{"compound": "a-Ga-Zn-O (cation ratio Ga:Zn = 5:1)", "system": "Ga atom (neighbours O at 1.81, 1.86, 1.94 and 2.18 Å; H at 1.68 Å; nearest metal Ga at 2.95 Å; 1.68 Å from the defect) at an O vacancy holding two H (charge +2; as one H on metal and a hydroxyl; the missing O was bonded to 3 Ga; nearest metals Ga at 1.9 Å, Ga at 2.0 Å, Ga at 2.1 Å, Zn at 3.0 Å and Ga at 3.1 Å)", "method": "LAK ΔSCF on r2SCAN geometries", "remark": "not checked against measurements; a learned potential made the glass; without the cell's charged background, about 0.2 eV higher per unit of positive charge", "EB(Ga 2p) − ⟨EB(Ga 2p, defect-free film)⟩ [eV]": 0.33}
{"compound": "a-In-Ga-O (cation ratio In:Ga = 1:2)", "system": "Ga atom (with a share of the trapped electrons; neighbours O at 1.83, 1.84 and 1.92 Å; nearest metal In at 2.54 Å; 3.7 Å from the defect) at interstitial H (charge -1; as a hydroxyl; nearest metals Ga at 2.4 Å, Ga at 2.4 Å, Ga at 2.5 Å, In at 2.6 Å and Ga at 3.1 Å)", "method": "r2SCAN ΔSCF", "remark": "not checked against measurements; a learned potential made the glass; metals trap two of the electrons, and in HSE06 such forms are almost never as stable as charge +1; includes a lasting rearrangement of the glass; without the cell's charged background, about 0.2 eV higher per unit of positive charge", "EB(Ga 2p) − ⟨EB(Ga 2p, defect-free film)⟩ [eV]": -0.62}
{"compound": "a-Ga-Zn-O (cation ratio Ga:Zn = 2:1)", "system": "Ga atom (with a share of the trapped electrons; neighbours O at 1.88, 1.90 and 1.93 Å; nearest metal Ga at 2.59 Å; 1.49 Å from the defect) at an O vacancy with one H 2.8 Å away (charge -1; as H on metal; the missing O was bonded to 2 Ga and 1 Zn; the metals nearest to the vacant site are Ga at 1.5 Å, Ga at 1.5 Å, Zn at 2.6 Å, Ga at 3.5 Å and Zn at 3.5 Å)", "method": "HSE06 ΔSCF on r2SCAN geometries", "remark": "not checked against measurements; a learned potential made the glass; metals trap two of the electrons; without the cell's charged background, about 0.2 eV higher per unit of positive charge", "EB(Ga 2p) − ⟨EB(Ga 2p, defect-free film)⟩ [eV]": -0.43}
{"compound": "monoclinic Ga2O3", "system": "Zn–vacancy defect pair (Zn_Ga–V_O), charge -1, on the O site with 3 Ga at 1.84 to 1.94 Å and the Ga site with 6 O at 1.94 to 2.07 Å, atom: Ga with 3 O at 1.89 to 1.94 Å and 1 Ga at 2.49 Å, 1.6 Å from the defect", "method": "HSE06 ΔSCF on r2SCAN geometries", "remark": "such values missed their lab check, which had only other elements", "gallium 2p core-electron binding energy minus its value at the same site in the defect-free lattice [eV]": -0.70, "ΔEB(Ga 2p) relative to the perfect-crystal Ga site average [eV]": -0.65}
{"compound": "a-Ga-Zn-O (cation ratio Ga:Zn = 1:1)", "system": "Ga atom (with a share of the trapped electrons; neighbours O at 1.87, 1.90 and 1.92 Å; nearest metal Zn at 2.32 Å; 4.51 Å from the defect) at interstitial H (charge -1; as a hydroxyl; nearest metals Zn at 2.3 Å, Zn at 2.4 Å, Ga at 2.6 Å, Zn at 2.9 Å and Ga at 2.9 Å)", "method": "LAK ΔSCF on r2SCAN geometries", "remark": "not checked against measurements; a learned potential made the glass; metals trap two of the electrons; includes a lasting rearrangement of the glass; without the cell's charged background, about 0.2 eV higher per unit of positive charge", "EB(Ga 2p) − ⟨EB(Ga 2p, defect-free film)⟩ [eV]": -0.48}